First-principles data

Compound	Space group	Case	Method	Result
InTl	R-3m	Pb-for-In substitution, on 1 of 16 sublattice sites	PBE	electronic DOS in a window of about ±0.4 eV centered on the Fermi energy 0.557 states/eV per atom
CrW$_2$NbP$_2$	P4mm	neutral Cr on the P site (next to 1 Nb, 8 P and 5 W), simulation box of 24 atoms	PBE	electronic DOS in a window of about ±0.4 eV centered on the Fermi energy 0.611 states/eV per atom; spin polarisation of the electronic states near the Fermi level 6.06 %; total spin magnetic moment of the cell 2.32 Bohr magnetons; largest on-site spin moment 2.099 Bohr magnetons
GaReBe$_4$	F-43m	Li-for-Ga substitution, on 1 of 8 sublattice sites	PBEsol	electronic DOS in a window of about ±0.4 eV centered on the Fermi energy 0.465 states/eV per atom
NbTaC$_2$	P-6m2	neutral vacancy on the C sublattice (next to 2 Nb and 3 Ta), simulation box of 48 atoms	r2SCAN	electronic DOS in a window of about ±0.4 eV centered on the Fermi energy 0.357 states/eV per atom
Nb$_2$TaC$_3$	I4/mmm	neutral vacancy on the C sublattice (next to 2 Nb and 4 Ta), simulation box of 30 atoms	PBEsol	electronic DOS in a window of about ±0.4 eV centered on the Fermi energy 0.381 states/eV per atom
Nb2VC3	Immm	-	PBE	electronic DOS in a window of about ±0.4 eV centered on the Fermi energy 0.499 states/eV per atom; mixing energy relative to NbC and VC in the Fm-3m structure 53.75 meV/atom
Nb2CS2	-	Sb substituting for S in a sheet, 7.14% Sb	PBEsol	electronic DOS in a window of about ±0.4 eV centered on the Fermi energy 0.278 states/eV per atom
MoCSi	I4mm	As substituting for C, 1 in 9	PBEsol	electronic DOS in a window of about ±0.4 eV centered on the Fermi energy 0.475 states/eV per atom
NbMoS$_2$Se$_2$	P3m1	-	GFN1-xTB (tight binding)	electronic DOS in a window of about ±0.4 eV centered on the Fermi energy 0.523 states/eV per atom
Sn4Ge2PbSi	Pm	-	r2SCAN	electronic DOS in a window of about ±0.4 eV centered on the Fermi energy 0.176 states/eV per atom; mixing energy relative to Sn$_2$GeSi and Sn$_2$GePb in the P3m1 structure -5.313 meV/atom
B11 AgZr	-	neutral vacancy on the Zr sublattice, simulation box of 32 atoms	PBEsol	electronic DOS in a window of about ±0.4 eV centered on the Fermi energy 0.625 states/eV per atom
L12-ordered AgCu$_3$	-	-	r2SCAN+D3(BJ)-ATM	electronic DOS in a window of about ±0.4 eV centered on the Fermi energy 0.296 states/eV per atom; mixing energy relative to Ag and Cu in the Fm-3m structure 113.2 meV/atom